Computed values

According to r²SCAN, a random alloy of Mn0.233Sc0.767Ni in Pm-3m has an average magnitude of the local Mn spin moment (atomic spheres) of 3.86 μ_B and an average magnitude of the local Ni spin moment (atomic spheres) of 0.30 μ_B. At the r²SCAN+U level, a random solid solution of Ni0.938Cr0.062O in No. 225 shows an average magnitude of the local Ni spin moment (atomic spheres) of 1.65 μ_B and an average magnitude of the local Cr spin moment (atomic spheres) of 3.07 μ_B. At the r²SCAN level, a random solid solution of Sr0.875Ba0.125Gd2O4 in No. 62 shows an average magnitude of the local Gd spin moment (atomic spheres) of 6.84 μ_B. At the r²SCAN+U level, a random alloy of Fe1.5Ga0.5O3 in R-3c shows an average magnitude of the local Fe spin moment (atomic spheres) of 3.90 μ_B and an average magnitude of the local O spin moment (atomic spheres) of 0.06 μ_B. According to r²SCAN, a random solid solution of Cu2Cd0.75Mn0.25SnS4 in No. 121 has an average magnitude of the local Mn spin moment (atomic spheres) of 4.18 μ_B. According to r²SCAN+U, a random alloy of CaV0.125Sn0.875O3 in Pnma has an average magnitude of the local V spin moment (atomic spheres) of 0.79 μ_B. At the r²SCAN level, a random solid solution of MnPt0.5Rh0.5 in No. 221 shows an average magnitude of the local Mn spin moment (atomic spheres) of 4.01 μ_B, an average magnitude of the local Rh spin moment (atomic spheres) of 0.14 μ_B and an average magnitude of the local Pt spin moment (atomic spheres) of 0.07 μ_B. According to r²SCAN+U, a random solid solution of GdV0.125Ti0.875O3 in No. 62 has an average magnitude of the local Gd spin moment (atomic spheres) of 6.82 μ_B, an average magnitude of the local Ti spin moment (atomic spheres) of 0.62 μ_B and an average magnitude of the local V spin moment (atomic spheres) of 1.82 μ_B. According to r²SCAN, a random solid solution of Ti3.667V1.333Te4 in No. 87 has an average magnitude of the local Ti spin moment (atomic spheres) of 1.00 μ_B and an average magnitude of the local V spin moment (atomic spheres) of 1.80 μ_B. At the r²SCAN level, a random solid solution of Sr0.5Ba0.5Gd2O4 in No. 62 shows an average magnitude of the local Gd spin moment (atomic spheres) of 6.84 μ_B. According to r²SCAN+rVV10, a random solid solution of Pt0.75Mo0.25Se2 in No. 164 has an average magnitude of the local Mo spin moment (atomic spheres) of 0.56 μ_B. At the r²SCAN+U level, a random solid solution of BaMo0.5Zr0.5(PO4)2 in No. 2 shows an average magnitude of the local Mo spin moment (atomic spheres) of 1.11 μ_B. According to r²SCAN, a random solid solution of Sc0.25V0.75Ni2Sn in No. 225 has an average magnitude of the local V spin moment (atomic spheres) of 1.03 μ_B. According to r²SCAN, a random alloy of Fe0.5Mn0.5B4 in Pnnm has an average magnitude of the local Fe spin moment (atomic spheres) of 0.11 μ_B and an average magnitude of the local Mn spin moment (atomic spheres) of 0.63 μ_B. At the r²SCAN level, a random solid solution of FeSn0.5Zr1.5 in No. 140 (remark: The cell didn't keep the structure that is given, since it was strained by 8%, so its values are those of a distorted form) shows an average magnitude of the local Fe spin moment (atomic spheres) of 2.41 μ_B and an average magnitude of the local Zr spin moment (atomic spheres) of 0.07 μ_B. At the r²SCAN+rVV10 level, a random alloy of Pb0.938Fe0.062S in Fm-3m shows an average magnitude of the local Fe spin moment (atomic spheres) of 3.37 μ_B. According to r²SCAN, a random alloy of Gd0.625Bi0.375VO4 in I41/amd has an average magnitude of the local Gd spin moment (atomic spheres) of 6.88 μ_B. At the r²SCAN level, a random solid solution of Cr2.25Ta0.75B4 in No. 71 shows an average magnitude of the local Cr spin moment (atomic spheres) of 1.54 μ_B. At the r²SCAN level, a random alloy of CaNi0.5Co1.5Ge2 in I4/mmm shows an average magnitude of the local Co spin moment (atomic spheres) of 0.78 μ_B and an average magnitude of the local Ni spin moment (atomic spheres) of 0.19 μ_B. At the r²SCAN+U level, a random alloy of SrBaTi6O13 in C2/m shows an average magnitude of the local Ti spin moment (atomic spheres) of 0.17 μ_B. At the r²SCAN level, a random solid solution of Cu2Cd0.5Fe0.5GeSe4 in No. 121 shows an average magnitude of the local Fe spin moment (atomic spheres) of 3.29 μ_B. According to r²SCAN, a random solid solution of Sc1.25Gd0.75O3 in No. 206 has an average magnitude of the local Gd spin moment (atomic spheres) of 6.82 μ_B. At the r²SCAN+rVV10 level, a random solid solution of Bi1.5V0.5Te3 in No. 166 shows an average magnitude of the local V spin moment (atomic spheres) of 2.23 μ_B and an average magnitude of the local Te spin moment (atomic spheres) of 0.07 μ_B. At the r²SCAN level, a random solid solution of Ca2.5Sr1.5IrO6 in No. 167 shows an average magnitude of the local Ir spin moment (atomic spheres) of 0.46 μ_B and an average magnitude of the local O spin moment (atomic spheres) of 0.05 μ_B. According to r²SCAN, a random alloy of SrGd1.75Y0.25O4 in Pnma has an average magnitude of the local Gd spin moment (atomic spheres) of 6.84 μ_B. According to r²SCAN, a random alloy of Cu3V1.5P0.5O8 in P-1 has an average magnitude of the local Cu spin moment (atomic spheres) of 0.66 μ_B and an average magnitude of the local O spin moment (atomic spheres) of 0.05 μ_B. At the r²SCAN+U level, a random solid solution of Fe0.5Ti1.5O3 in No. 167 shows an average magnitude of the local Ti spin moment (atomic spheres) of 0.42 μ_B and an average magnitude of the local Fe spin moment (atomic spheres) of 3.40 μ_B. At the r²SCAN+U level, a random solid solution of Ni0.5Zn0.5TiO3 in No. 148 shows an average magnitude of the local Ni spin moment (atomic spheres) of 1.70 μ_B. According to r²SCAN+U, a random solid solution of V0.75Al1.25O3 in No. 15 has an average magnitude of the local V spin moment (atomic spheres) of 1.47 μ_B. At the r²SCAN+U level, a random alloy of GdV0.625Ti0.375O3 in Pnma shows an average magnitude of the local Gd spin moment (atomic spheres) of 6.82 μ_B, an average magnitude of the local V spin moment (atomic spheres) of 1.83 μ_B and an average magnitude of the local Ti spin moment (atomic spheres) of 0.12 μ_B. At the r²SCAN+U level, a random solid solution of Zn0.75Ni0.25Cr2O4 in No. 227 shows an average magnitude of the local Ni spin moment (atomic spheres) of 1.67 μ_B and an average magnitude of the local Cr spin moment (atomic spheres) of 2.43 μ_B. At the r²SCAN+U level, a random solid solution of V0.25Pd0.75F3 in No. 15 shows an average magnitude of the local Pd spin moment (atomic spheres) of 0.81 μ_B, an average magnitude of the local V spin moment (atomic spheres) of 0.95 μ_B and an average magnitude of the local F spin moment (atomic spheres) of 0.06 μ_B.